Calculated properties

According to RPBE on r²SCAN geometries, Ni dissolved in tungsten (W) (Pm3̄n, cubic) (remark: the same calculation in r2SCAN missed its lab check on differences between solutes) has an equilibrium activation enthalpy of vacancy-assisted diffusion, with its most stable site as the zero of energy of 6.15 eV.

According to HISS, a regular Al-O bond near the interface of Al₂O₃ on As-terminated In₀.₅Ga₀.₅As(001) (1.0 Å into the amorphous Al2O3 from interface 1, the upper As-terminated (001) face of In0.5Ga0.5As against Al2O3, total charge 0, reaction: Al-O + NH3 → Al-NH2 + H-O) (remark: one path at one site in one model; the bonds that change differ from those named; an end point may not be fully relaxed; not checked against measurements) has a relative energy of the initial state (zero: separated neutral site and NH₃ gas molecule) of -0.46 eV and an energy of the transition state with respect to the neutral site plus free NH₃ of 2.54 eV.

According to HSE06, a nearest-neighbor Nᵢ–Cl_C pair in 4H-silicon carbide (P6₃mc, hexagonal) (4H polytype, charge -1, spin 1/2, on the hexagonal site of C, about Cs symmetry, nucleus: C with 4 Si at 1.88 to 1.89 Å, 3.54 Å from the atom with the most spin, mean of 2 alike) has a ¹³C hyperfine A-tensor eigenvalue closest to zero of 23.0 MHz, a principal ¹³C hyperfine coupling constant of intermediate magnitude of 23.1 MHz, a largest-magnitude principal value of the ¹³C hyperfine tensor of 23.7 MHz and a core spin-polarisation contribution to the ¹³C Fermi contact term of 0.62 MHz.

According to HSE06-D3(BJ)//r²SCAN+rVV10, the etch step (*Cl)2(*O)2(*OH)Zn → the surface without it + ZnCl2(g) (ZnCl2 leaving; once the site has reacted with 2 HCl) on bare wz-ZnO(101̄0) slab (supercell cross-section 1.34 nm²) has a computed band gap of the thin slab before the reaction step, including surface states of 2.55 eV, an E_HOMO (slab, before reaction, vs. vacuum) of -7.15 eV, an energy of the lowest unoccupied state of the initial slab, referenced to vacuum of -4.60 eV, a computed post-step slab gap (thin slab, incl. surface states, free of gaseous products) of 2.47 eV, a highest occupied orbital energy ε_HOMO of the slab relative to E_vac (post-step, any volatile product removed) of -6.39 eV and a vacuum-aligned lowest unoccupied level of the product slab, free of gaseous products of -3.92 eV.

At the DD-r²SCAN level, a nearest-neighbor V_O–F_O pair in α-quartz silicon dioxide (P3₂21, trigonal) (M_tot = 0 μ_B at q = +3, M_tot = 1 μ_B at q = +2, metastable state at q = +2) (remark: one charge is never the lowest (negative U); the pair isn't bound at some charges; an unsure charge correction; one vibration describes it poorly; from an extrapolated curve; such values missed their lab check) shows a dimensionless Huang–Rhys coupling constant S for the defect relaxing in charge state +2 from its charge +3 geometry of 210.

At the rev-vdW-DF2 on r²SCAN+rVV10 geometries level, one N atom on free-standing monolayer h-BN with a six-atom hole (one ring) whose 6 rim atoms each carry one H (at the transition state for passing through) (remark: changing places with one of the sheet's atoms may be far easier) shows a total magnetization of 3 μ_B.

According to PBEsol with a finer k-mesh on r²SCAN+rVV10 geometries, a shorted capacitor of polar (Pca21) Hf0.5Zr0.5O2 (111) between Ru(0001) electrodes (6 cation planes thick, ordered alloy, hcp Ru strained to fit the film, abrupt single-domain model, polarization counted from cubic fluorite, with Zn in place of all the outermost cations and 1 O removed for each outermost cation at its top interface, polarized toward the top interface) (remark: the same calculation in HSE06 missed its lab check) has a conduction-band offset from the electrode Fermi level (P away from the interface) of 1.59 eV, a conduction-band offset from the electrode Fermi level (P toward the interface) of 2.30 eV, a hole SBH at the interface on the tail side of the polarization vector of 2.42 eV and a depth of the valence-band maximum below the electrode Fermi level (P toward the interface) of 1.71 eV.

At the RPBE//r²SCAN+rVV10 level, the reaction Sc(C2H5)* + F* + Zn(C2H5)2(g) → Sc(C2H5)2* + ZnF(C2H5)(g) at a top Sc atom (originally bonded to 5 F) on 5-coordinated surface site of ScF₃ (100) (1.62 nm^2 surface supercell) (remark: not checked against measurements; includes a rearrangement of the surface) shows a ligand uptake energy (negative = exothermic) of 2.01 eV.

According to HSE06 on r²SCAN geometries, a single interstitial La atom in a-Ta₃N₅ (q = +3, cell-to-cell mean) (remark: not checked against measurements; a learned potential made the glass; a lower path may be missing) has an energy barrier to migrate 10 Å from the most stable site of 6.46 eV.

At the r2SCAN level, a Ga atom (bonded to 4 O; 2.37 Å from the defect) at two interstitial H from a split H2 (charge 0; as one H on metal and a hydroxyl; the metals nearest to either H are Ga at 1.6 Å, Ga at 2.4 Å, Ga at 2.5 Å, Zn at 2.8 Å and Ga at 3.0 Å) in amorphous Ga-Zn oxide (Ga:Zn = 5:1) (remark: not checked against measurements; a learned potential made the glass; with the core hole its sign may differ) shows an initial-state Ga 1s core-level shift (CLS) from the mean Ga binding energy in the defect-free film of 0.29 eV and a change in the atom's initial-state Ga 1s binding energy on introducing the defect of 0.72 eV.

At the r²SCAN+rVV10 level, an isolated Rh adatom on H-terminated Si(100)-(2×1) (one H per dimer atom) (remark: this method missed its lab check on metal adatoms; the adatom is metastable, as it's lower once it enters or rearranges the surface; it lies within the top layers, so is no ordinary adatom) shows an adatom adsorption energy, E_ads = E(slab+atom) − E(slab) − E(atom) of -4.619 eV.

According to RPBE, Ti_Si substitutional defect at the coincidence-site interface of tetragonal-phase WSi₂(110) and Ta-terminated WC-structured TaN(0001) (Γ = 1/0.71 atoms/nm², 4:9 interface supercell, twisted by 0.2°, TaN lattice strained 3.1% and 2.3%) (remark: the same calculation in r2SCAN missed its lab check; an idealized interface, with no sites tried inside the TaN; the conductor would break within itself first) has a Rice-Wang change in work of separation per solute atom, solute on the TaN fracture surface (negative if embrittling) of 1.21 eV.

According to RPBE on rescaled r²SCAN geometries, (111) cleavage with Pd replacing Rh atoms at the fracture plane in metallic rhodium (Rh) (Fm3̄m, cubic) (4.0 Pd atoms/nm² (1 per 4 primitive surface cells), charge-neutral supercell, cleaved between atomic layers 2.19 Å apart) (remark: the same calculation in r2SCAN missed its lab check; may be of another magnetic state) has an E_seg per Pd atom (bulk → relaxed cleavage surface, negative values weaken cohesion) of -0.45 eV and a relative change in relaxed cleavage energy compared with the pristine crystal of -7.7 %.

According to rev-vdW-DF2, H adatom on the Si-terminated (011) facet of RhSi in the MnP structure type, with lattice parameters b < a < c and 18.9 F atoms per nm² preadsorbed (cell cross-section 1.58 nm^2) (remark: the surface itself rearranges; the layer rearranges into a lower form than its reference; an adsorbed state may be short-lived; may include a further rebuilding of the surface) has a Bader net charge Q_ads of -0.09 e, a change in work function due to adsorption of 0.10 eV and an ω_max of the adsorbate (harmonic) of 1310 cm⁻¹.

According to r2SCAN, an O atom (bonded to 1 In, 1 Ga and 1 Zn; 3.60 Å from the defect) at interstitial H (charge +1; as a hydroxyl; nearest metals Zn at 2.3 Å, In at 2.6 Å, Ga at 2.8 Å, Zn at 2.9 Å and Ga at 2.9 Å) in non-crystalline In–Ga–Zn oxide with [In]:[Ga]:[Zn] = 1:3:2 (remark: not checked against measurements; a learned potential made the glass; includes a lasting rearrangement of the glass; without the cell's charged background, about 0.2 eV higher per unit of positive charge; with the core hole its sign may differ) has an initial-state O 1s core-level shift (CLS) from the mean O binding energy in the defect-free film of -0.36 eV and a change in the atom's initial-state O 1s binding energy on introducing the defect of -0.17 eV.

According to r2SCAN, nickel diffusing by the vacancy mechanism in elemental silver (Ag) (Fm3̄m, cubic) (substitutional on the Ag site, paired with V_Ag) has a Q_Bader(Ni), lowest-energy state of 0.06 e, a magnetic moment of Ni in the lowest-energy state of 0 μ_B, a defect relaxation volume in the ground state of -12.8 Å³ and a shortest Ni-Ag distance in the lowest-energy state of 2.83 Å.